Simulation summary

* amorphous indium-gallium oxide (1:2 In:Ga), O atom (bonded to 2 In and 1 Ga; 2.64 Å from the defect) at interstitial H (charge +1; as a hydroxyl; nearest metals Ga at 2.5 Å, Ga at 2.7 Å, Ga at 2.7 Å, In at 2.7 Å and Ga at 3.3 Å): DFT-r2SCAN (remark: not checked against measurements; a learned potential made the glass; without the cell's charged background, about 0.2 eV higher per unit of positive charge; with the core hole its sign may differ) initial-state O 1s core-level binding energy shift relative to the O average in the defect-free film -0.40 eV, O 1s binding energy shift without final-state effects, relative to the same atom in the absence of the defect 0.31 eV
* amorphous In-Ga-Zn oxide (In:Ga:Zn = 1:1:4), O atom (bonded to 1 In, 1 Ga and 1 Zn; 3.38 Å from the defect) at interstitial H (charge -1; as a hydroxyl; nearest metals Ga at 2.4 Å, Ga at 2.6 Å, Ga at 2.6 Å, Zn at 2.7 Å and Zn at 2.8 Å): DFT-r2SCAN (remark: not checked against measurements; a learned potential made the glass; it may ionize in a larger cell; metals trap two of the electrons, and in HSE06 such forms are almost never as stable as charge +1; includes a lasting rearrangement of the glass; without the cell's charged background, about 0.2 eV higher per unit of positive charge; with the core hole its sign may differ) initial-state O 1s core-level binding energy shift relative to the O average in the defect-free film 0.35 eV, O 1s binding energy shift without final-state effects, relative to the same atom in the absence of the defect 0.01 eV
* amorphous gallium-zinc oxide (5:1 Ga:Zn), O atom (bonded to 3 Ga; 3.56 Å from the defect) at an O vacancy (charge 0; the missing O was bonded to 3 Ga; nearest metals Ga at 1.3 Å, Ga at 1.4 Å, Ga at 3.0 Å, Ga at 3.2 Å and Ga at 3.5 Å): DFT-r2SCAN (remark: not checked against measurements; a learned potential made the glass; includes a lasting rearrangement of the glass; with the core hole its sign may differ) initial-state O 1s core-level binding energy shift relative to the O average in the defect-free film -0.36 eV, O 1s binding energy shift without final-state effects, relative to the same atom in the absence of the defect 0.12 eV
* amorphous Ga-Zn oxide (Ga:Zn = 1:1), O atom (bonded to 2 Ga and 1 Zn; 3.27 Å from the defect) at an O vacancy (charge 0; the missing O was bonded to 1 Ga and 2 Zn; nearest metals Ga at 1.4 Å, Zn at 1.5 Å, Zn at 1.8 Å, Ga at 3.3 Å and Ga at 3.4 Å): DFT-r2SCAN (remark: not checked against measurements; a learned potential made the glass; with the core hole its sign may differ) initial-state O 1s core-level binding energy shift relative to the O average in the defect-free film 0.13 eV, O 1s binding energy shift without final-state effects, relative to the same atom in the absence of the defect 0.00 eV
* amorphous indium-zinc oxide (2:1 In:Zn), O atom (bonded to 4 In; to 3 In and 1 Zn without the defect; 2.08 Å from the defect) at an O vacancy holding one H (charge +1; as H on metal; the missing O was bonded to 3 In; nearest metals In at 2.1 Å, In at 2.2 Å, In at 2.5 Å, Zn at 3.1 Å and Zn at 3.1 Å): DFT-r2SCAN (remark: not checked against measurements; a learned potential made the glass; without the cell's charged background, about 0.2 eV higher per unit of positive charge; with the core hole its sign may differ) initial-state O 1s core-level binding energy shift relative to the O average in the defect-free film 0.48 eV, O 1s binding energy shift without final-state effects, relative to the same atom in the absence of the defect 0.48 eV
* a-InGaZnO$_{4}$ obtained at a quenching rate of 3 K ps⁻¹, O atom (bonded to 1 In, 1 Ga and 2 Zn; 2.65 Å from the defect) at an O vacancy with one H 2.4 Å away (charge -1; as H on metal; the missing O was bonded to 2 Ga and 1 Zn; the metals nearest to the vacant site are Zn at 1.4 Å, Ga at 1.4 Å, Ga at 2.0 Å, Zn at 3.4 Å and Zn at 3.7 Å): DFT-r2SCAN (remark: not checked against measurements; a learned potential made the glass; it may ionize in a larger cell; metals trap two of the electrons, and in HSE06 such forms are almost never as stable as charge +1; without the cell's charged background, about 0.2 eV higher per unit of positive charge; with the core hole its sign may differ) initial-state O 1s core-level binding energy shift relative to the O average in the defect-free film 0.11 eV, O 1s binding energy shift without final-state effects, relative to the same atom in the absence of the defect 0.38 eV
* amorphous indium-gallium oxide (1:5 In:Ga), O atom (bonded to 2 In and 2 Ga; 2.68 Å from the defect) at interstitial H (charge +1; as a hydroxyl; nearest metals Ga at 2.3 Å, In at 2.4 Å, Ga at 2.5 Å, In at 2.7 Å and Ga at 2.8 Å): DFT-r2SCAN (remark: not checked against measurements; a learned potential made the glass; without the cell's charged background, about 0.2 eV higher per unit of positive charge; with the core hole its sign may differ) initial-state O 1s core-level binding energy shift relative to the O average in the defect-free film 0.76 eV, O 1s binding energy shift without final-state effects, relative to the same atom in the absence of the defect 0.13 eV
* amorphous indium gallium zinc oxide with an atomic ratio of In:Ga:Zn = 1:1:2, O atom (bonded to 2 In and 2 Zn; 3.29 Å from the defect) at an O vacancy (charge 0; the missing O was bonded to 2 In, 1 Ga and 1 Zn; nearest metals Ga at 1.6 Å, In at 1.9 Å, Zn at 2.3 Å, In at 2.7 Å and Ga at 3.0 Å): DFT-r2SCAN (remark: not checked against measurements; a learned potential made the glass; includes a lasting rearrangement of the glass; with the core hole its sign may differ) initial-state O 1s core-level binding energy shift relative to the O average in the defect-free film 0.16 eV, O 1s binding energy shift without final-state effects, relative to the same atom in the absence of the defect -0.18 eV
* amorphous In-Ga-Zn oxide (In:Ga:Zn = 1:3:6), O atom (bonded to 1 Ga and 2 Zn; 1.95 Å from the defect) at an O vacancy (charge +2; the missing O was bonded to 1 Ga and 3 Zn; nearest metals Zn at 1.7 Å, Ga at 2.3 Å, Ga at 2.6 Å, Zn at 2.8 Å and Zn at 2.8 Å): DFT-r2SCAN (remark: not checked against measurements; a learned potential made the glass; includes a lasting rearrangement of the glass; without the cell's charged background, about 0.2 eV higher per unit of positive charge; with the core hole its sign may differ) initial-state O 1s core-level binding energy shift relative to the O average in the defect-free film -0.27 eV, O 1s binding energy shift without final-state effects, relative to the same atom in the absence of the defect 0.27 eV
* amorphous gallium-zinc oxide (1:5 Ga:Zn), O atom (bonded to 1 Ga and 3 Zn; 3.26 Å from the defect) at interstitial H (charge +1; as a hydroxyl; nearest metals Zn at 2.4 Å, Ga at 2.5 Å, Zn at 2.6 Å, Ga at 2.6 Å and Zn at 2.8 Å): DFT-r2SCAN (remark: not checked against measurements; a learned potential made the glass; without the cell's charged background, about 0.2 eV higher per unit of positive charge; with the core hole its sign may differ) initial-state O 1s core-level binding energy shift relative to the O average in the defect-free film 0.17 eV, O 1s binding energy shift without final-state effects, relative to the same atom in the absence of the defect 0.10 eV
* amorphous indium gallium zinc oxide with an atomic ratio of In:Ga:Zn = 2:3:1, O atom (bonded to 2 Ga and 1 Zn; 3.76 Å from the defect) at interstitial H (charge -1; as a hydroxyl; nearest metals Zn at 2.3 Å, Zn at 2.4 Å, In at 2.6 Å, Ga at 2.6 Å and Ga at 2.7 Å): DFT-r2SCAN (remark: not checked against measurements; a learned potential made the glass; metals trap two of the electrons, and in HSE06 such forms are almost never as stable as charge +1; includes a lasting rearrangement of the glass; without the cell's charged background, about 0.2 eV higher per unit of positive charge; with the core hole its sign may differ) initial-state O 1s core-level binding energy shift relative to the O average in the defect-free film 0.18 eV, O 1s binding energy shift without final-state effects, relative to the same atom in the absence of the defect 0.09 eV
* amorphous indium gallium zinc oxide with an atomic ratio of In:Ga:Zn = 10:1:1, O vacancy (charge 0): DFT-r2SCAN (remark: not checked against measurements; a learned potential made the glass; with the core hole its sign may differ; some sites may ionize in a larger cell; some sites aren't minima in HSE06; some sites include a lasting rearrangement of the glass) initial-state O 1s binding energy shift (averaged over O atoms within 4 Å of the defect, relative to the same atoms in the defect-free structure, mean of 26 sites) 0.04 eV, initial-state ΔE$_{B}$(O 1s) (mean for the defect's O neighbors within 4 Å, referenced to the same atoms in the defect-free cell, lowest of 26 sites) -0.07 eV, defect-induced change in the average initial-state 1s binding energy of the same oxygen atoms within 4 Å of the defect (maximum across 26 sites) 0.17 eV, 1σ dispersion of the initial-state O 1s binding energy shift among 26 sites, averaged per site over O within 4 Å of the defect, relative to the same atoms without the defect 0.06 eV